Formula & Symmetry & Case & Functional & Remark & Electron effective mass m* [m₀] & observed \\
\hline
InGa3Al4As8 & No. 5 & 4.5 GPa & r²SCAN & - & 0.19 & - \\
BaO & No. 221 & in the SrO lattice & r²SCAN & doubtful & 0.41 & unstrained BaO (phase not stated): electron mass = 0.86 m_e (500 to 700 K, polaron, Hall mobility) \\
Na4K2I5Cl & No. 12 & in the Na4Ag2I5Cl lattice & AM05 & - & 0.32 & - \\
YTaN2O & P4mm & at 2.5 GPa & HSE06 & - & 0.25 & - \\
La2TaNbO8 & No. 2 & in the Lu2TaNbO8 lattice & r²SCAN & - & 2.38 & - \\
CH4N2S & Pmc21 & - & PBEsol+D3(BJ) & - & 2.09 & - \\
RbCl2 & No. 139 & -1.5% biaxial strain parallel to (110) & HSE06 & - & 1.41 & - \\
CdZn6Se7 & R3m & +1.5% biaxial strain in the (0001) plane, other dimensions held & r²SCAN & - & 0.12 & - \\
CaO6Br2 & C2/c & - & AM05 & doubtful: the result may have an error that comes from the set-up or the analysis & 0.97 & - \\
NaGaCl3Br & No. 8 & uniaxially strained by -1.2% along [010] & r²SCAN & - & 0.65 & - \\
ZrO2 & No. 29 & +1.5% [010]/[100] shear strain & mBEEF & doubtful & 1.37 & - \\
FePSe & P21/c & -0.75% uniaxial strain along [001] & PBEsol & doubtful: the gap is so narrow that the bands may be inverted & 1.91 & - \\
C6H2B2Cl2S4 & P-1 & at 2 GPa & r2SCAN+D3(BJ) & doubtful: two programs disagree under rVV10 & 1.24 & - \\
ScNbO4 & No. 141 & - & HSE06 & - & 0.96 & - \\
ZnB2O4 & I4/m & - & HSE06 & - & 0.64 & - \\
Ga2AlB2N5 & No. 160 & - & r²SCAN & - & 0.52 & - \\
ordered In0.8Al0.2P & No. 119 & - & r²SCAN & - & 0.12 & - \\
wurtzite CdSe & P63mc & +4.5% shear strain between [11-20] and [0001] & PBEsol & - & 0.05 & unstrained CdSe (P63mc): electron mass = 0.13 m_e (mean value) \\
Sr3Bi2O8 & No. 166 & - & PBEsol & - & 0.26 & - \\
beta-Mg2P2O7 & C2/m & - & PBEsol & - & 0.46 & - \\
Mg2CdZn4O7 & No. 160 & - & PBEsol & - & 0.16 & - \\
KRb2Ag3BiSb & R3m & - & HSE06 & doubtful & 0.21 & - \\
GeGaSbSe & No. 156 & - & r2SCAN+D3(BJ) & - & 0.17 & - \\
LaCsSe2 & No. 166 & - & r²SCAN & - & 0.58 & - \\